First-principles data

Formula	Space group	Case	Theory	Remark	Energy of substitution [eV]
Ti5Ta3N4	P4mm	Zr substituting for Ti (site 1 of 5), 1 in 20	DFT-HSE06	-	0.74
ZrTa2Si2	P4/mbm	Ti substituting for Zr, 1 in 6	DFT-PBEsol	-	-0.04
SbAsTe3	Pnma	Cl dopant on a Te site (next to 1 As and 2 Sb), 1 of 24 replaced	MS1	doubtful: it includes the strain energy of another functional's geometry	-0.30
A15 triniobium germanide	-	Pt dopant on a Ge site, 1 of 8 replaced	AM05	doubtful: it includes the strain energy of another functional's geometry	-0.42
GdRbTe4	P4/nbm	Zr dopant on a Gd site, 1 of 4 replaced	DFT-r2SCAN	-	1.72
Ta2Zr4C5	C2/m	S dopant on a C site (site 2 of 3), 1 of 15 replaced	DFT-PBEsol	-	-0.33
In2AgNb	P4/mmm	Cu dopant on an Ag site, 1 of 8 replaced	SevenNet-l3i5 (machine-learned potential)	-	0.14
H6AlO4I	C2/c	Ga dopant on an Al site, 1 of 4 replaced	DFT-PBEsol	-	3.13
GeC	P3m1	Al substituting for Ge (site 5 of 5), 1 in 15	LAK	doubtful: it includes the strain energy of another functional's geometry	0.03
A15 V3Ir	Pm-3n	Rh substituting for Ir, 1 in 8	DFT-HSE06	-	0.76
HfSiC2	P-4m2	Sb dopant on a Si site, 1 of 8 replaced	r2SCAN+SOC	doubtful: it includes the strain energy of another functional's geometry	2.27
Y8GeTe3Se3	R-3m	S dopant on a Te site, 1 of 6 replaced	DFT-r2SCAN	-	-1.27
AlCu2PtSc4	R-3m	Ag dopant on a Cu site, 1 of 8 replaced	SevenNet-0 (machine-learned potential)	-	-0.01
In4N3As	Pmm2	Si dopant on an In site (next to 2 N), 1 of 16 replaced	MACE-MPA-0 (machine-learned potential)	-	-0.86
Zn3STe2	C222	Cd dopant on a Zn site (next to 4 Te), 1 of 12 replaced	DFT-HSE06	doubtful: it includes the strain energy of another functional's geometry	0.24
Pd4SrSi	Pmma	Y dopant on a Sr site, 1 of 4 replaced	DFT-HSE06	-	-0.97